First-principles data

[r2SCAN] CaLa2Pd9 [R-3m]: resistivity × MFP, worst axis = 69.9 ×10⁻¹⁶ Ω m²
[r2SCAN] LaCo2Ga2B [P4/mmm]: resistivity × MFP, worst axis = 30.4 ×10⁻¹⁶ Ω m², transport spin polarization P_t = 76 %
[r2SCAN] Ti4RhIr2 [R-3m]: resistivity × MFP, worst axis = 15.4 ×10⁻¹⁶ Ω m²
[r2SCAN] VFe2Pd9 [P4/mmm]: resistivity × MFP, worst axis = 32.1 ×10⁻¹⁶ Ω m², transport spin polarization P_t = 22 %